Computed values

[one-shot HSE06 on r²SCAN+rVV10 orbitals and geometries] free-standing HfO2 slab (parent phase: polar orthorhombic Pca21, orientation: (010), cation layers: 2), P ∥ c, 2 × (O → 2 F) per face, 26 Å² cell (remark: not checked against measurements; it may have no barrier to the lower form; only metastable; the k-mesh can miss a band edge): ionization energy averaged over both surfaces = 11.29 eV, electron affinity E_vac − E_C (avg. of both sides) = 3.80 eV, calculated E_gap (counting any surface states) = 7.48 eV
[one-shot HSE06 on r²SCAN+rVV10 orbitals and geometries] slab model of the antipolar orthorhombic Pbca Hf0.5Zr0.5O2 (011) surface (free-standing, 8 cation layers), 10.0 x 5.2 x 5.1 Å reference cell for hkl, interleaved Hf and Zr planes, top and bottom surfaces each with 3 H2O adsorbed per 73 Å² cell (remark: this method missed its lab check; sensitive to the arrangement of H; the k-mesh can miss a band edge): IP (bulk VBM, higher-vacuum-level side) = 7.61 eV, depth of the bulk valence band maximum below the lower of the two surface vacuum levels = 7.50 eV